Calculated properties

Crystal  System  Method  Remark  Reaction Gibbs energy ΔrG at 25 °C [kJ/mol]
aq. reaction producing SnF₃(OOH) + Sn(OH)₄ from H₂O₂ + Sn(OH)₃(OSnF₃)  solutes in molecular (undissociated) form, 1 M in pure water, implicit solvation only  ωB97M-V/C-PCM//B3LYP-D4  checked against only a few measurements  27.0
the aqueous reaction HF + GeH(GeH3)(SiH3)2 → GeF(GeH3)(SiH3)2 + H2  undissociated molecules at 1 mol/L in pure water, no explicit solvent  r²SCAN-D4/SMD//B3LYP-D4  checked against only a few measurements; the continuum hydrates HF too weakly  -23.4
aqueous exchange reaction with reactants CH₃COOH + SiF₃(N(SiH₃)₂) and products SiF₃(OC(O)(CH₃)) + SiH₃(NHSiH₃)  solutes in molecular (undissociated) form, 1 M in pure water, implicit solvation only  r²SCAN-D4/SMD//B3LYP-D4  checked against only a few measurements  -1.6
reaction HF + Ga(NH₂)₂(NH₃)(NHGa(NH₂)₂(NH₃)) → GaF(NH₂)₂(NH₃) + Ga(NH₂)₃(NH₃) in aqueous solution  solutes in molecular (undissociated) form, 1 M in pure water, implicit solvation only  DLPNO-CCSD(T)/CBS//B3LYP-D4 plus ωB97M-V/SMD solvation  checked against only a few measurements; the continuum hydrates HF too weakly  -70.9
the aqueous reaction S(O)2(OH)(OOH) + GeH(SiH3)3 → H2SO4 + Ge(OH)(SiH3)3  undissociated molecules at 1 mol/L in pure water, no explicit solvent  LC-ωPBE-D3(BJ)/SMD//B3LYP-D4  checked against only a few measurements  -365.9
H₃PO₄(aq) + Zr(OH)₃(OSiF₃)(aq) → SiF₃(OP(O)(OH)₂)(aq) + Zr(OH)₄(aq)  solutes in molecular (undissociated) form, 1 M in pure water, implicit solvation only  PBE0-D3(BJ)/SMD//B3LYP-D4  checked against only a few measurements  49.7
the aqueous reaction HF + GeF(OH)2(GeH3) → GeH4 + GeF2(OH)2  undissociated molecules at 1 mol/L in pure water, no explicit solvent  r²SCAN-D4/SMD//B3LYP-D4  checked against only a few measurements; the continuum hydrates HF too weakly  -18.3
aq. reaction producing H₂SO₄ + Si(SiH₃)₃(OSiH₃) from S(O)₂(OH)(OOH) + Si(SiH₃)₄  solutes in molecular (undissociated) form, 1 M in pure water, implicit solvation only  r²SCAN-D4/SMD//B3LYP-D4  checked against only a few measurements  -466.2
aq. reaction producing NH₃ + AlCl₂(OH)(H₂O) from H₂O + AlCl₂(NH₂)(H₂O)  solutes in molecular (undissociated) form, 1 M in pure water, implicit solvation only  PBE0-D3(BJ)/SMD//B3LYP-D4  checked against only a few measurements  37.7
aq. reaction producing SiF₄ + SiH(OH)₃ from HF + Si(OH)₃(SiF₃)  solutes in molecular (undissociated) form, 1 M in pure water, implicit solvation only  LC-ωPBE-D3(BJ)/SMD//B3LYP-D4  checked against only a few measurements; the continuum hydrates HF too weakly  -130.8
aq. reaction producing H₂S + Cd(OH)₂(H₂O)₂ from H₂O + Cd(OH)(SH)(H₂O)₂  solutes in molecular (undissociated) form, 1 M in pure water, implicit solvation only  DLPNO-CCSD(T)/CBS//B3LYP-D4 plus ωB97M-V/SMD solvation  checked against only a few measurements  67.7
the aqueous reaction S(O)2(OH)(OOH) + GeH3(GeH3) → H2SO4 + GeH2(OH)(GeH3)  undissociated molecules at 1 mol/L in pure water, no explicit solvent  r²SCAN-D4/SMD//B3LYP-D4  checked against only a few measurements  -363.9
aqueous-phase reaction of Al(OH)₂(NHAlF₂(H₂O))(H₂O) with H₂O to give Al(OH)₂(NH₂)(H₂O) and AlF₂(OH)(H₂O)  solutes in molecular (undissociated) form, 1 M in pure water, implicit solvation only  PBE0-D3(BJ)/SMD//B3LYP-D4  checked against only a few measurements  -23.7
aq. reaction producing SiF(OH)₃ + Si₂H₆ from HF + Si(OH)₃(SiH₂SiH₃)  solutes in molecular (undissociated) form, 1 M in pure water, implicit solvation only  r²SCAN-D4/SMD//B3LYP-D4  checked against only a few measurements; the continuum hydrates HF too weakly  -157.8
the aqueous reaction HF + Ge(GeH3)3(OGeH3) → GeF(GeH3)3 + GeH3(OH)  undissociated molecules at 1 mol/L in pure water, no explicit solvent  PBE0-D3(BJ)/SMD//B3LYP-D4  checked against only a few measurements; the continuum hydrates HF too weakly  -34.3
reaction in water from reactants H₃PO₄ and Si(OH)(GeH₃)₃ to products H₂O and Si(GeH₃)₃(OP(O)(OH)₂)  solutes in molecular (undissociated) form, 1 M in pure water, implicit solvation only  DLPNO-CCSD(T)/CBS//B3LYP-D4 plus ωB97M-V/SMD solvation  checked against only a few measurements  0.3